Cr4TiTe8 [P-3m1]; r2SCAN+rVV10; bulk modulus K: 50 GPa
PbCs4O3 [No. 4]; r2SCAN+SOC; VB spin splitting: 13 meV; k-linear spin-splitting coefficient of the valence band: 0.10 eV Å; conduction-band spin splitting Δc: 8 meV; conduction-band spin-splitting constant α: 0.05 eV Å